{"compound": "low-density amorphous structure of InGaZnO4 at 4.75 grams per cubic centimetre", "system": "O atom (bonded to 1 In, 1 Ga and 1 Zn; 3.24 Å from the defect) at an O vacancy (charge 0; the missing O was bonded to 2 In and 1 Ga; nearest metals Ga at 1.4 Å, In at 1.7 Å, In at 2.3 Å, Ga at 3.3 Å and Zn at 3.8 Å)", "method": "HSE06 on r2SCAN geometries", "remark": "such values missed their lab check; a learned potential made the glass", "quadrupole coupling C_Q of ¹⁷O [MHz]": 4.65}